First-principles data

The (110) surface of SiO2 in C2221 (4.4 Å film) was studied in DFT-PBEsol, where its γ_surf equals 0.54 J/m^2. When SiO2 (phase not stated) is measured, the mean surface energy is 0.307 J/m² (silica). The (001) surface of HfTi2N3 in Immm (4.6 Å film) was studied in DFT-PBE (remark: doubtful: it includes the strain energy of another functional's geometry), where its γ_surf equals 2.78 J/m^2. The (11-20) surface of Ga2AlSb3 in P3m1 (8.6 Å film) was studied in DFT-r2SCAN (remark: doubtful: it includes the strain energy of another functional's geometry), where its γ_surf equals 0.58 J/m^2. wurtzite-derived MgGeN₂(0 1 0) (thickness t = 10.0 Å) was studied in DFT (LDA) (remark: doubtful: it includes the strain energy of another functional's geometry), where its γ_surf equals 1.96 J/m^2. zinc-blende ZnO(1 1 0) (thickness t = 6.4 Å) was studied in TPSS (remark: doubtful: it includes the strain energy of another functional's geometry), where its γ_surf equals 0.93 J/m^2. Within PET-MAD-S 1.6 (machine-learned potential), ordered ZnS₀.₈Se₀.₂(112̄0) in #160 (thickness t = 7.8 Å) is found to have a γ_surf of 0.50 J/m^2. layered hexagonal AlN(112̄0) (thickness t = 16.5 Å) was studied in PET-OMat-S (machine-learned potential), where its γ_surf equals 2.00 J/m^2. tetragonal SiS₂(1 1 0) (thickness t = 12.0 Å) was studied in PBEsol+D3(BJ) (remark: doubtful: it includes the strain energy of another functional's geometry), where its γ_surf equals 0.84 J/m^2. Within SevenNet-l3i5 (machine-learned potential), the (10-10) surface of Al5GaN6 in P31m (4.7 Å film) is found to have a γ_surf of 2.30 J/m^2. Ta₂CS(112̄0) in #166 (thickness t = 14.6 Å) was studied in SevenNet-0 (machine-learned potential), where its γ_surf equals 1.51 J/m^2. Within optB88-vdW, Mo₃Nb₂(0 1 0) in #12 (thickness t = 13.5 Å) (remark: doubtful: it includes the strain energy of another functional's geometry) is found to have a γ_surf of 2.77 J/m^2. InScYN₃(0 1 0) in #44 (thickness t = 7.0 Å) was studied in PET-OMat-S (machine-learned potential), where its γ_surf equals 0.88 J/m^2. TaLi₂SbN₄(0 1 0) in #12 (thickness t = 4.6 Å) was studied in PET-OMAD-S (machine-learned potential), where its γ_surf equals 2.18 J/m^2. Within DFT-PBE, rock-salt TaC(0 0 1) (thickness t = 9.0 Å) is found to have a γ_surf of 1.59 J/m^2. Experimentally, TaC (phase not stated) has a mean surface energy of 1.29 J/m² (1373 K). The (010) surface of FeB-type TiSi in Pnma (5.5 Å film) was studied in DFT-PBEsol (remark: doubtful: it includes the strain energy of another functional's geometry), where its γ_surf equals 2.16 J/m^2. ordered CsIn₀.₅Al₀.₅Br₂Cl(1 0 0) in #139 (thickness t = 15.8 Å) was studied in DFT-PBEsol (remark: doubtful: the cells may differ in a second way, such as a distortion that only some of them made, so their differences needn't come from the stated change), where its γ_surf equals 0.09 J/m^2.